First-principles data

| compound | symmetry | case | theory | remark | result |
|---|---|---|---|---|---|
| nickel monosilicide | No. 59 | - | PBEsol+DMFT | - | largest lasting moment of a d shell in the paramagnet 0.030 μB; largest instantaneous moment of a d shell 0.967 μB; mass enhancement of the quasiparticles 1.112 |
| VTe2 | P-3m1 | - | PBEsol+DMFT | - | largest lasting moment of a d shell in the paramagnet 1.239 μB; largest instantaneous moment of a d shell 2.210 μB; mass enhancement of the quasiparticles 2.251 |
| MnFe<sub>2</sub>Pb<sub>3</sub> | No. 65 | - | PBEsol+DMFT | - | largest lasting moment of a d shell in the paramagnet 3.376 μB; largest instantaneous moment of a d shell 3.557 μB |
| SrMn<sub>2</sub>Sb<sub>2</sub> | No. 164 | biaxially strained by +2% in the (0001) plane | PBEsol+DMFT | not the ground state | largest lasting moment of a d shell in the paramagnet 3.776 μB; largest instantaneous moment of a d shell 3.881 μB |
| SrFeGe | No. 129 | - | PBEsol+DMFT | not the ground state | largest lasting moment of a d shell in the paramagnet 1.249 μB; largest instantaneous moment of a d shell 2.060 μB; mass enhancement of the quasiparticles 2.435 |
| Ta<sub>3</sub>W<sub>2</sub>Mo | No. 123 | - | PBEsol+DMFT | - | largest lasting moment of a d shell in the paramagnet 0.111 μB; largest instantaneous moment of a d shell 1.726 μB; mass enhancement of the quasiparticles 1.020 |
| Nb2HgCl6 | C2/m | - | PBEsol+DMFT | - | largest lasting moment of a d shell in the paramagnet 0.120 μB; largest instantaneous moment of a d shell 1.631 μB; mass enhancement of the quasiparticles 1.116 |
| gamma′-Ni3Al | Pm-3m | +0.8% biaxial strain in the (001) plane | PBEsol+DMFT | - | largest lasting moment of a d shell in the paramagnet 0.157 μB; largest instantaneous moment of a d shell 1.004 μB; mass enhancement of the quasiparticles 1.668 |
| Mo<sub>2</sub>Co<sub>2</sub>PtNi | No. 123 | - | PBEsol+DMFT | - | largest lasting moment of a d shell in the paramagnet 0.310 μB; largest instantaneous moment of a d shell 1.778 μB; mass enhancement of the quasiparticles 1.394 |
| Nb2S | P4/nmm | +3% uniaxial strain along [110], other dimensions held | PBEsol+DMFT | - | largest lasting moment of a d shell in the paramagnet 0.121 μB; largest instantaneous moment of a d shell 1.712 μB; mass enhancement of the quasiparticles 1.116 |
| LaFeGe | No. 109 | - | PBEsol+DMFT | not the ground state | largest lasting moment of a d shell in the paramagnet 2.208 μB; largest instantaneous moment of a d shell 2.538 μB |
| ZrMoN | No. 129 | - | PBEsol+DMFT | - | largest lasting moment of a d shell in the paramagnet 0.095 μB; largest instantaneous moment of a d shell 1.738 μB; mass enhancement of the quasiparticles 1.074 |